DFT results

IrAl₄ (space group Cmmm, no. 65) was studied in r2SCAN meta-GGA, where its rms Fermi velocity equals 7.31 10⁵ m/s, its plasma frequency along the a axis equals 5.97 eV, its intraband plasma frequency for b-axis polarisation equals 2.79 eV and its plasma frequency ωp along c equals 4.06 eV.

pentavanadium octasulfide (space group C2/m, no. 12) was studied in r2SCAN meta-GGA, where its shear modulus equals 51 GPa and its Young's modulus E equals 124 GPa.

Ti₃B₂C₂ (space group R3̄m, no. 166) was studied in r2SCAN meta-GGA, where its volumetric mass density equals 4.74 g/cc, its cohesion energy equals 6.98 eV/atom and its D(EF) equals 0.129 per eV per atom.

Within r2SCAN, averaged at 300 K, over all directions, Ca2OBr2 (space group Pnma) is found to have an avg. mh* of 4.81 m0.

Within r2SCAN meta-GGA, LaIrAs (space group I41md) is found to have a principal plasma energy ratio ħω_p,mid/ħω_p,max of 1, a solar-weighted absorptance of a planar surface of 51 %, a visible light transmittance of a film 10 nm thick of 27 %, a localised surface plasmon Q factor (−ε1/ε2) for 633 nm light of 0.00, a reflectivity at 633 nm of 49 % and a reflectance difference between polarizations at 633 nm of 4 points.

CuAl₃SiAs₄Te (space group P1, no. 1) was studied in HSE06 hybrid DFT, where its calculated direct band gap equals 2.09 eV.

Within r2SCAN+U, MnFe₃O₄ (space group P1̄, no. 2) is found to have a B0 of 165 GPa.

TlBi3Te2I6 (space group R-3m) was studied in r2SCAN+rVV10, where its atomic volume equals 42.7 A^3/atom.

Within r2SCAN meta-GGA, Ba₄SrCo₂N₄ (space group P2₁/c, no. 14) is found to have an E_f of -0.60 eV/atom.

Y₂Ge₃ (space group Immm, no. 71) was studied in r2SCAN meta-GGA, where its principal plasma energy ratio ħω_p,mid/ħω_p,max equals 0.64, its solar-weighted absorptance of a planar surface equals 44 %, its visible light transmittance of a film 10 nm thick equals 20 %, its localised surface plasmon Q factor (−ε1/ε2) for 633 nm light equals 0.00, its reflectivity at 633 nm equals 54 % and its reflectance difference between polarizations at 633 nm equals 23 points.

Within r2SCAN meta-GGA, Co₄Be₁₆Al₃ (space group P4̄3m, no. 215) is found to have a volumetric mass density of 3.66 g/cc, an energy above the lowest-energy combination of other phases of 137 meV atom⁻¹ and a cohesion energy of 4.09 eV/atom.

Within r2SCAN+rVV10, NaAsS₂ (space group Cc, no. 9) is found to have a volumetric mass density of 2.93 g/cc, an energy above the lowest-energy combination of other phases of -44 meV atom⁻¹ and a cohesion energy of 3.31 eV/atom. Measurements on NaAsS2 (monoclinic, P21/c) find a density of 2.86 g/cm³ (directly measured density).

Within Boltzmann equation in r2SCAN, KHg2AlTe4 (space group P3121) (temperature: 300) is found to have a r2SCAN BTE lattice thermal conductivity at room temperature, averaged over x, y and z of 0.26 W/(m·K), a lowest directional κL at room temperature (r2SCAN, phonon BTE) of 0.16 W/(m·K), a κL,max/κL,min at room temperature (r2SCAN, BTE) of 1.99, a mode-averaged phonon linewidth normalized by frequency at room temperature with the r2SCAN meta-GGA of 5.4 % and a wave-like tunneling fraction of the lattice thermal conductivity at room temperature calculated with r2SCAN of 34 %.

Within an independent-particle absorption spectrum (r2SCAN+rVV10, shifted to HSE06's gap), CsScP₂Se₆ (space group P312, no. 149) (remark: by direct transitions alone, 0.11 eV above the indirect gap) is found to have a photon energy at α = 1 × 10⁴ cm⁻¹ of 3.23 eV.

TaAlB₄ (space group P6/mmm, no. 191) was studied in G0W0@r2SCAN, where its hot-electron lifetime at 2 eV (G0W0) equals 15.7 fs, its single-shot GW inelastic MFP of excited electrons at 2 eV equals 9.0 nm, its single-shot GW inelastic MFP of excited electrons at 5 eV equals 2.2 nm, its quasihole lifetime at 2 eV from one-shot GW equals 15.3 fs and its hot-hole inelastic mean free path λh at 2 eV from one-shot GW equals 10.9 nm.

The (103) surface of tetragonal WSi2 (space group I4/mmm) was studied in r2SCAN meta-GGA, where its surface energy σ equals 2.57 J/m^2.

Within r2SCAN meta-GGA, LaGaTeO₆ (space group P312, no. 149) is found to have a shear modulus of 60 GPa and a Young's modulus E of 158 GPa.

ordered CdSb₀.₇₅As₀.₂₅ (space group P2₁, no. 4) (temperature: 600, bands: hse06, carriers: holes, doping: 19) was studied in perturbation theory (r2SCAN), where its ε∞ used in AMSET equals 20.2.

Within r2SCAN meta-GGA, Ag₂HgSiTe₄ (space group Pc, no. 7) is found to have a B0 of 42 GPa.

Within r2SCAN meta-GGA, Sr₃LaTi₄N₈ (space group P4mm, no. 99) is found to have a total magnetic moment per atom of 0.00 Bohr magnetons per atom.

Within r2SCAN+rVV10, thallium bismuth ditelluride (space group R3̄m, no. 166) is found to have a B0 of 35 GPa.

Na2SnGeBr6 (space group R3) was studied in r2SCAN+rVV10, where its volumetric mass density equals 3.72 g/cc, its energy above the lowest-energy combination of other phases equals 30 meV atom⁻¹ and its cohesion energy equals 2.98 eV/atom.

Ba₃Ti₃O₆(BO₃)₂ (space group P6̄2m, no. 189) was studied in r2SCAN+rVV10 with independent particles and HSE06's gap, where absorption reaches 1 per μm (remark: by direct transitions alone, 0.46 eV above the indirect gap), where its photon energy at α = 1 × 10⁴ cm⁻¹ equals 4.22 eV.

Within Boltzmann equation in r2SCAN, with Sr's mass set to 137.3, ordered Ba₀.₅Sr₀.₅Cu₂O₄ (space group Cmmm, no. 65) (temperature: 300, mass of: Sr, mass: 137.3) is found to have a directionally averaged κL at room temperature from the r2SCAN phonon BTE with one element's mass altered of 11.73 W/(m·K), a maximum directional κL at room temperature from the r2SCAN phonon Boltzmann transport equation with one element's mass modified of 26.98 W/(m·K), a lowest directional κL at room temperature (r2SCAN, phonon BTE, mass of one element altered) of 3.30 W/(m·K), a κL,max/κL,min at room temperature (r²SCAN, BTE, mass of one element modified) of 8.17, an orientationally averaged lattice thermal conductivity κl at room temperature with monoisotopic elements and mass substitution on one species (Peierls–Boltzmann equation, r2SCAN) of 11.93 W/(m·K) and an average frequency-normalised phonon broadening at room temperature from Boltzmann transport in r2SCAN with a modified mass for one element of 1.62 %.

Within HSE06 hybrid DFT, Cu4CdZnSn2S8 (space group P-42m) is found to have a total magnetic moment per atom of 0.00 Bohr magnetons per atom.

Nd2CuO4-type La₂PdO₄ was studied in r2SCAN meta-GGA, where its total magnetic moment per atom equals 0.00 Bohr magnetons per atom.

Within G0W0 with spin-orbit coupling, ordered RaHf₀.₅Ti₀.₅O₃ (space group Fm3̄m, no. 225) is found to have a calculated bandgap energy of 4.13 eV.

Within HSE06 hybrid DFT, CdAlSbTe (space group R3m) (no spin) is found to have an atomic volume of 32.1 A^3/atom.

YCuZn₂Te₄ (space group R3m, no. 160) was studied in r2SCAN+rVV10, where its total magnetic moment per atom equals 0.00 Bohr magnetons per atom.

ZnIrTe (space group F4̄3m, no. 216) was studied in r2SCAN+rVV10, where its B0 equals 140 GPa.

Within r2SCAN meta-GGA, Tb₅YN₄ (space group P3̄m1, no. 164) is found to have an energy above the lowest-energy combination of other phases of 30 meV atom⁻¹ and a D(EF) of 0.24 per eV per atom.

Cs6K4Pd3Pt2C10 (space group Cm) was studied in r2SCAN, from the elastic constants, where its compressional wave speed in the polycrystal equals 3.49 km s⁻¹, its S-wave velocity VS of the polycrystalline aggregate equals 1.78 km s⁻¹ and its θD from the elastic constants Cij equals 150 K.